Sn3GeRuP4 [P1] was studied in GGA-PBEsol (remark: doubtful), where its mean electron effective mass equals 0.21 m_e.

the titanium cobalt platinum germanide Ti₃CoPt₂Ge₃ [R32] was studied in HSEsol (remark: doubtful: a missing or small moment may come from starting with too little spin, or none), where its energy of mixing from TiPtGe and TiCoGe in the P-6m2 structure equals 12.63 meV/atom.

La₂Ir₂Ag intermetallic [Immm] was studied in HSE03, where its density of states within about 0.2 eV of the Fermi level equals 0.522 states/eV per atom.

the yttrium gold telluride Y₂Au₂Te [Amm2] was studied in r2SCAN-L, where its density of states within about 0.4 eV of the Fermi level equals 0.827 states/eV per atom.